formula; space group; method; remark; ΔH_mix relative to GeSiC₃ (Imm2) and GeSnC₃ (Imm2) [meV/atom]
ordered GeSn₀.₅Si₀.₅C₃; #8; PBEsol; doubtful: the cell and its end members may not have kept one structure; 1.757